DFT results

We ran r2SCAN+rVV10 on a free-standing HfO$_{2}$ slab (parent phase: polar orthorhombic Pca21, orientation: (011), cation layers: 6) (polar axis ∥ c, adsorbate-free) (remark: not checked against measurements; it may have no barrier to the lower form; only metastable) and found that its polar displacement ratio u$_{mid}$/u$_{bulk}$ (mid-film component along u$_{bulk}$) is 59 %, its size of the in-plane polar shift between the cation and anion sublattices in the middle of the film is 0.194 angstrom and its polar shift of the cation sublattice against the anion sublattice at the slab center, toward the positive face is 0.057 angstrom.
When a free-standing Hf$_{0.5}$Zr$_{0.5}$O$_{2}$ slab (parent phase: polar orthorhombic Pca21, orientation: (010), cation layers: 8) (polarization along the c axis, alternating Hf/Zr layers, bare surfaces) is calculated with r2SCAN+rVV10 (remark: not checked against measurements), the polar displacement ratio u$_{mid}$/u$_{bulk}$ (mid-film component along u$_{bulk}$) is 106 %, the size of the in-plane polar shift between the cation and anion sublattices in the middle of the film is 0.307 angstrom and the magnitude of the relative cation–anion displacement along the surface normal in the middle of the slab is 0.000 angstrom.
We ran r2SCAN+rVV10 on a free-standing (100) film of 4 cation layers cut from polar orthorhombic (Pca21) ZrO2 (polar axis c, in-plane lattice relaxed, with areas as cut, bare) (remark: not checked against measurements) and found that its polar displacement ratio u$_{mid}$/u$_{bulk}$ (mid-film component along u$_{bulk}$) is 63 %, its size of the in-plane polar shift between the cation and anion sublattices in the middle of the film is 0.198 angstrom and its magnitude of the relative cation–anion displacement along the surface normal in the middle of the slab is 0.018 angstrom.
When an unsupported w-AlN(10-10) film (P6_3mc, 6 cation layers) (ε$_{xx}$ = ε$_{yy}$ = +2%, clean slab) is calculated with r2SCAN+rVV10 (remark: not checked against measurements), the polar displacement ratio u$_{mid}$/u$_{bulk}$ (mid-film component along u$_{bulk}$) is 102 %, the size of the in-plane polar shift between the cation and anion sublattices in the middle of the film is 0.624 angstrom and the magnitude of the relative cation–anion displacement along the surface normal in the middle of the slab is 0.000 angstrom.
When an unsupported w-ZnO(0001) film (P6_3mc, 6 cation layers) (NH$_{2}$⁻/H⁺ adsorbed on the positive/negative polar surface, 2 of each per 2×2 supercell of area 36 Å²) is calculated with r2SCAN+rVV10 (remark: not checked against measurements), the polar displacement ratio u$_{mid}$/u$_{bulk}$ (mid-film component along u$_{bulk}$) is 103 %, the size of the in-plane polar shift between the cation and anion sublattices in the middle of the film is 0.004 angstrom and the polar shift of the cation sublattice against the anion sublattice at the slab center, toward the positive face is 0.640 angstrom.